DFT results

MACE-MPA-0 (machine-learned potential) predicts that In2PCl (No. 31) has a formation energy of -0.4 eV per atom.

LDA gives Ti7IrSi8 (No. 6) (remark: doubtful: it includes the strain energy of another functional's geometry) a formation energy of -0.8 eV per atom.

PET-OMAD-S+D3(BJ) (machine-learned potential) gives InGa3Al2N6 (No. 8) a formation energy of -0.8 eV per atom.

PBE+D3(BJ) gives Al2B2N3Sb (No. 25) a formation energy of -0.1 eV per atom.

PET-MAD-S 1.6+D3(BJ) (machine-learned potential) predicts that AgCuCl2 (No. 115) has a formation energy of -0.5 eV per atom.

r2SCAN gives SrSnTi2O6 (No. 99) a formation energy of -2.9 eV per atom.

MACE-MPA-0 (machine-learned potential) gives In4PAs3 (No. 160) a formation energy of -0.2 eV per atom.

PET-MAD-S 1.6+D3(BJ) (machine-learned potential) predicts that ZnSiN2 (No. 156) has a formation energy of -0.7 eV per atom.

PBEsol gives fluorite HfH2 a formation energy of -0.6 eV per atom. When HfH2 (I4/mmm) is measured, the formation enthalpy is -133 kJ/mol (298 K).

LDA predicts that PbSiC2 (No. 160) (remark: doubtful: it includes the strain energy of another functional's geometry) has a formation energy of 0.8 eV per atom.

revTPSS gives MgCd3Sn2O6 (No. 156) (remark: doubtful: it includes the strain energy of another functional's geometry) a formation energy of -1.2 eV per atom.

PET-MAD-S 1.6 (machine-learned potential) gives Ga5InN6 (No. 156) a formation energy of -0.5 eV per atom.

MACE-MPA-0 (machine-learned potential) gives TiTeO4 (No. 65) a formation energy of -2.1 eV per atom.

LDA predicts that wurtzite InAs (P63mc) has a formation energy of -0.2 eV per atom. Experimentally, InAs (F-43m) has a formation enthalpy of -0.304 eV/atom (298 K).

MACE-MPA-0 (machine-learned potential) gives MgCo6Sn6 (No. 191) a formation energy of -0.1 eV per atom.

PBEsol predicts that WMoB (No. 156) has a formation energy of -0.2 eV per atom.

r2SCAN predicts that MoTaS4 (No. 187) (remark: doubtful: it includes the strain energy of another functional's geometry) has a formation energy of -1.1 eV per atom.

PBEsol gives ZnSiP2 (P3m1) a formation energy of -0.1 eV per atom. When ZnSiP2 (I-42d) is measured, the formation enthalpy is -123.9 kJ/mol.

SCAN predicts that SrPbTi2O6 (No. 123) (remark: doubtful: it includes the strain energy of another functional's geometry) has a formation energy of -3.0 eV per atom.

LAK predicts that Sr3HfTi2O9 (No. 123) (remark: doubtful: it includes the strain energy of another functional's geometry) has a formation energy of -3.6 eV per atom.

PBE predicts that Ba2Mn3Ir (No. 40) has a formation energy of 0.3 eV per atom.

PBEsol gives Sn3O (No. 149) a formation energy of -0.4 eV per atom.

PET-MAD-S 1.6 (machine-learned potential) gives Ta8CN7 (No. 6) a formation energy of -0.9 eV per atom.

PBEsol predicts that HfMo3N4 (No. 65) (remark: doubtful: it includes the strain energy of another functional's geometry) has a formation energy of -0.7 eV per atom.

PET-OMat-S (machine-learned potential) gives CoPtNi2 (No. 166) a formation energy of 0.0 eV per atom.

PET-OMat-S (machine-learned potential) predicts that MoZrN2 (No. 123) has a formation energy of -1.0 eV per atom.

PBE predicts that In3GaSb4 (R3m) (remark: doubtful: it includes the strain energy of another functional's geometry) has a formation energy of -0.1 eV per atom.

PBEsol predicts that V2SeS (P-6m2) has a formation energy of -0.8 eV per atom.

PBEsol gives IrPtCu2Al8 (No. 21) (remark: doubtful: it includes the strain energy of another functional's geometry) a formation energy of -0.4 eV per atom.

MACE-MPA-0 (machine-learned potential) predicts that SnGeSi2O8 (No. 65) has a formation energy of -2.2 eV per atom.

LDA gives AlN (No. 194) (remark: doubtful: it includes the strain energy of another functional's geometry) a formation energy of -1.3 eV per atom. Experimentally, AlN (hexagonal, P63mc) has a formation enthalpy of -318.6 kJ/mol.

SCAN predicts that PbSn4Se5 (No. 139) has a formation energy of -0.4 eV per atom.